{"compound": "Ag(001)/RuSi(110) (caesium chloride type) interface", "method": "r2SCAN+rVV10", "work of separation [J/m²]": 2.36, "work of adhesion (at most twice the metal's surface energy) [J/m²]": 2.36, "contact angle [degrees]": 35, "spacing [Å]": 2.28}
{"compound": "TaSe₂ contact to 1L-PbI₂", "method": "r2SCAN+rVV10", "unrelaxed work of separation [J/m²]": 0.205, "spacing [Å]": 3.532, "work function of the contact [eV]": 5.607, "change of vacuum level on adding the sheet [eV]": -0.139}
{"compound": "cubic ScPd₃(100)/rhombohedral NaTmS₂(101̄4)", "method": "r2SCAN+rVV10", "remark": "this method failed a lab check: work of separation", "work of separation [J/m²]": 1.50}
{"compound": "anosovite-type Ta₃N₅(001)/cubic GaSb(110)", "method": "r2SCAN+rVV10", "work of separation [J/m²]": 0.62, "shortest distance across [Å]": 2.01, "interface dipole [eV]": -0.49}
{"compound": "tetragonal BaNb₇O₉(001)/cubic ZrO₂(111)", "method": "r2SCAN+rVV10", "shortest distance across [Å]": 2.16, "interface dipole [eV]": -0.41}
{"compound": "hexagonal Ru(0001) on rhombohedral Bi₂Se₃(0001)", "method": "r2SCAN+rVV10 with HSE06 band edges", "remark": "this method failed a lab check: a barrier's change between two metals on one substrate", "hole barrier [eV]": 1.15}
{"compound": "cubic ScAs(100)/hexagonal LaSeF(101̄0)", "method": "r2SCAN+rVV10", "shortest distance across [Å]": 1.98, "interface dipole [eV]": 0.63}
{"compound": "NaCl-type GdSb(100)/cubic TiW(100) [bcc (100)]", "method": "r2SCAN+rVV10", "work of separation [J/m²]": 2.69, "shortest distance across [Å]": 2.92, "contact potential [eV]": 0.27}
{"compound": "Hg0.0625Mg0.9375Se/Hg0.625Zn0.375Se on Hg0.4375Mg0.5625Se(001)", "method": "HSE06 with spin–orbit coupling", "electron barrier from the first layer into the second [eV]": -1.483, "hole barrier from the first layer into the second [eV]": -0.931, "computed first layer's gap [eV]": 2.900, "computed second layer's gap [eV]": 0.486}
{"compound": "tetragonal TaO₂(100)/cubic SrMg(111)", "method": "r2SCAN+rVV10", "work of separation [J/m²]": 1.70, "shortest distance across [Å]": 1.99, "contact potential [eV]": 1.67}
{"compound": "C2/m NbAs2(20-1) on P-4m2 InGaP2(100) [zincblende (110)]", "method": "r2SCAN+rVV10 with HSE06 band edges", "remark": "this method failed a lab check: a barrier's change between two metals on one substrate", "electron barrier [eV]": 0.62, "hole barrier [eV]": 1.16}
{"compound": "Ni₃B/AlGaSb₂(001) stack", "method": "r2SCAN with HSE06 band edges", "remark": "this method failed its lab check", "electron barrier [eV]": 0.43, "hole barrier [eV]": 0.42}
{"compound": "I-42m Cu2CdSnS4(103) on Pna21 CdP2(100)", "method": "r2SCAN+rVV10", "work of separation [J/m²]": 0.75, "shortest distance across [Å]": 2.21, "interface dipole [eV]": 0.53}
{"compound": "Pbca HfO2(010) on Im-3m W(100)", "method": "r2SCAN+rVV10", "remark": "an idealized interface; this method failed its lab check", "inverse interface capacitance with frozen ions [m²/F]": -1.6, "added equivalent oxide thickness with frozen ions [Å]": -0.5}
{"compound": "hexagonal In₂Se₃(101̄0)/trigonal GeO₂(101̄1) interface", "method": "r2SCAN+rVV10 with HSE06 band edges", "valence offset (film less substrate) [eV]": 2.91, "conduction offset (film less substrate) [eV]": -0.65}
{"compound": "LaB₆/CdTe(001) stack", "method": "r2SCAN with HSE06 band edges", "remark": "this method failed its lab check", "electron barrier [eV]": 0.51, "hole barrier [eV]": 0.73}